Simulation summary

When AuAgSr2O4 (C2/m) is calculated with HSE06, the calculated band gap is 1.86 eV.

We ran PBEsol on B4P2AsSb (P3m1) and found that its shear modulus (Hill average) is 126.0 GPa, its Young's modulus (Hill average) is 291.4 GPa, its elastic constant C11 is 326.2 GPa, its elastic constant C12 is 57.55 GPa and its elastic constant C13 is 29.36 GPa.

We ran LDA on PtB (P6_3/mmc) and found that its density of states within about 0.2 eV of the Fermi level is 0.511 states/eV per atom and its mean Fermi velocity is 5.318 10⁵ m/s.

When Al2CaTe4 (I422) is calculated with PBEsol, the hole mass (harmonic mean over directions) is 0.273 m_e, the shear modulus (Hill average) is 16.31 GPa, the Young's modulus (Hill average) is 41.58 GPa, the elastic constant C11 is 38.66 GPa and the elastic constant C12 is 26.41 GPa.

When La2W4SiGe3C2 (I4mm) is calculated with r2SCAN, the density of states within about 0.4 eV of the Fermi level is 0.404 states/eV per atom, the highest zone-centre vibration of the computed cell is 728.9 cm⁻¹ and the energy of mixing from LaW2Si2C and LaW2Ge2C in the P4/mmm structure is -2.751 meV/atom.

We ran DSH on ZnTe ((111)-plane biaxial strain: +2.25%) and found that its calculated smallest direct gap is 2.138 eV. Measurements on unstrained ZnTe (cubic, F-43m) find a band gap of 2.26 eV (300 K).

We ran HSE06 on NiPtCo4 (P6/mmm) (external pressure of 12 GPa) and found that its volume is 11.4 Å³ per atom.

We ran r2SCAN+rVV10 on GeSnS2Se2 (Pm) (remark: without LO-TO splitting) and found that its highest zone-center phonon is 340 cm⁻¹.

When AlGaScN3 (P3m1) (+1% uniaxial deformation along [1-100], cell otherwise fixed) is calculated with r2SCAN, the mean distance to the nearest neighbour is 2.113 Å, the shortest distance from Sc to its first shell of neighbours is 2.198 Å and the longest distance from Sc to its first shell of neighbours is 2.207 Å.

We ran r2SCAN+D3(BJ) on Zr3S3SeTe2 (Cm) ((001)-plane biaxial strain: -1.5%) and found that its lattice constant a is 6.296 Å, its lattice constant b is 10.89 Å, its lattice constant c is 6.996 Å, its density is 5.039 g/cm³, its mean distance to the nearest neighbour is 2.639 Å and its shortest distance from Zr to its first shell of neighbours is 2.536 Å.

When MgHg4SeTe4 (R3m) is calculated with PET-OMAD-S (machine-learned potential) (remark: without LO-TO splitting), the highest zone-center phonon is 251 cm⁻¹.

We ran RS-DDH on ZrSi4C5 (P3m1) (on the lattice of TiSi4C5) and found that its calculated smallest direct gap is 1.589 eV.

We ran MACE-MPA-0 (machine-learned potential) on AgSc3Lu2Se8 (R3m) and found that its volume is 26.9 Å³ per atom.

When Cu2Ta3 (I4/mmm) is calculated with r2SCAN, the density of states within about 0.2 eV of the Fermi level is 0.526 states/eV per atom, the Drude plasma energy (mean over directions) is 4.571 eV, the Drude plasma energy (in the basal plane) is 5.294 eV, the resistivity times mean free path, ρλ (mean over directions) is 11.72 10⁻¹⁶ Ω m², the resistivity times mean free path, ρλ (in the basal plane) is 8.786 10⁻¹⁶ Ω m² and the resistivity times mean free path, ρλ (along c) is 35.24 10⁻¹⁶ Ω m².

When CdO2 (Pa-3) (same cell size and shape as MgO2) is calculated with DD-r2SCANH, the calculated smallest direct gap is 4.968 eV.

When W5Ta2 (R-3m) is calculated with PBEsol (remark: without LO-TO splitting), the highest zone-center phonon is 202 cm⁻¹.